DFT results

fluorite-type copper dialuminide was studied in r2SCAN, where its mean formation energy of a set of vacancies equals 1.90 eV. SLAO (P212121, orthorhombic) was studied in r2SCAN, where its r2SCAN-calculated ε_inf equals 3.63. In the lab, SrLaAlO4 (tetragonal, I4/mmm) shows an electronic permittivity of 4.2 (along a, infrared reflectance). AcIr2Ga2 (P4/nmm) was studied in r2SCAN, where its elongation of the equilibrium morphology equals 1.01, its degree of flatness of the equilibrium particle shape equals 1, its percentage area of the main crystallographic form in the equilibrium habit equals 44 %, its average surface energy of the equilibrium crystal shape equals 1.34 J m-2, its formation energy E_f of 5 nm NPs equals -0.579 eV per atom and its Wulff crystal sphericity equals 0.95. Within r2SCAN, thorium digermanide(111) (Cmcm, orthorhombic) is found to have a surface energy per unit area of 0.94 J m-2. intermetallic TiTaMo(11-2) (C2/m, monoclinic) was studied in r2SCAN, where its surface energy per unit area equals 2.55 J m-2. strontium thorium arsenide (SrTh2As3) (Immm, orthorhombic) was studied in r2SCAN+rVV10, where its formation energy equals -1.60 eV per atom. ytterbium silicide (Yb5Si3) (I4/mcm, tetragonal) was studied in r2SCAN (remark: the magnetic order is undecided), where its max. atomic moment equals 0.18 μB, its magnetization equals 0.03 T, its Fermi-level spin polarization magnitude equals 82 % and its energy of the lowest non-ferromagnetic order relative to the ferromagnetic state equals 1 meV per magnetic atom. Within r2SCAN+rVV10, Sr2SiSe4 (Ama2) is found to have a formation energy of -1.60 eV per atom.